When Mg2GeSe3 (space group Imm2) is calculated with r²SCAN+rVV10, the net magnetic moment μ is 0.00 μB/atom.
When In2ZnCsP3 (space group No. 40) is calculated with r2SCAN, the net magnetic moment μ is 0.00 μB/atom.
We ran r2SCAN on Cs3ScB2O6 (space group No. 4) and found that its net magnetic moment μ is 0.00 μB/atom.
When K2Sn2O3 (space group C2/m) is calculated with r²SCAN+rVV10, the net magnetic moment μ is 0.00 μB/atom.
When InPtTiLi (space group No. 216) is calculated with r2SCAN, the net magnetic moment μ is 0.00 μB/atom.
We ran r²SCAN+rVV10 on OsMo2Te4 (space group P-1) and found that its net magnetic moment μ is 0.00 μB/atom.
We ran r2SCAN on CuAu-ordered CuInS2 (space group P-4m2) and found that its net magnetic moment μ is 0.00 μB/atom.
When Ni4MgO8 (space group No. 166) is calculated with r²SCAN+U, the net magnetic moment μ is 0.00 μB/atom.
When Re2WTa (space group No. 225) is calculated with r2SCAN, the net magnetic moment μ is 0.00 μB/atom.
We ran r²SCANh on V2NiO6 (space group No. 14) and found that its net magnetic moment μ is 0.00 μB/atom.
We ran r2SCAN on ZnMnP7 (space group No. 1) and found that its net magnetic moment μ is 0.00 μB/atom.
We ran r2SCAN on Th3P4-type Th3Sb4 and found that its net magnetic moment μ is 0.00 μB/atom.
We ran r2SCAN on Ni2BaGe2 (space group No. 139) and found that its net magnetic moment μ is 0.00 μB/atom.
We ran r2SCAN on CuNb2Hf (space group No. 12) and found that its net magnetic moment μ is 0.00 μB/atom.
We ran r2SCAN on BaAu5 (space group P6/mmm) and found that its net magnetic moment μ is 0.00 μB/atom.
When TaSi2N4 (space group No. 160) is calculated with r2SCAN (remark: the magnetic order is undecided), the net magnetic moment μ is 0.13 μB/atom.
We ran r2SCAN on Pt3CdO4 (space group No. 223) and found that its net magnetic moment μ is 0.00 μB/atom.
When MnTlRb6O6 (space group No. 4) is calculated with r²SCAN+U (remark: the magnetic order is undecided), the net magnetic moment μ is 0.00 μB/atom.
We ran r²SCAN+rVV10 on TiCu3Te4 (space group No. 215) and found that its net magnetic moment μ is 0.00 μB/atom.
We ran r2SCAN on MoNbTaSi6 (space group No. 10) and found that its net magnetic moment μ is 0.00 μB/atom.
When TaCuO3 (space group No. 167) is calculated with r²SCAN+U, the net magnetic moment μ is 0.00 μB/atom.
When rocksalt MnN is calculated with r2SCAN, the net magnetic moment μ is 0.00 μB/atom.
We ran r²SCAN+D4 on Bi2Ge3Se6 (space group No. 8) and found that its net magnetic moment μ is 0.00 μB/atom.
When SiO2 (space group No. 12) is calculated with r²SCAN+rVV10, the net magnetic moment μ is 0.00 μB/atom.
We ran r2SCAN on HfO (space group No. 189) and found that its net magnetic moment μ is 0.00 μB/atom.
When ZrSc3C3N (space group No. 221) is calculated with r2SCAN, the net magnetic moment μ is 0.00 μB/atom.
When Ga2GeSi5As2 (space group R-3m) is calculated with PBEsol, the net magnetic moment μ is 0.00 μB/atom.
We ran r2SCAN on InNb2Ti2 (space group No. 166) and found that its net magnetic moment μ is 0.00 μB/atom.
When zincblende BeS is calculated with r2SCAN, the net magnetic moment μ is 0.00 μB/atom.
We ran r2SCAN on In4RhMg (space group No. 51) and found that its net magnetic moment μ is 0.00 μB/atom.
When Hf2RhIrBi2 (space group P-4m2) is calculated with r²SCAN+rVV10, the net magnetic moment μ is 0.00 μB/atom.
When MgLa2O4 (space group No. 64) is calculated with PBE0, the net magnetic moment μ is 0.00 μB/atom.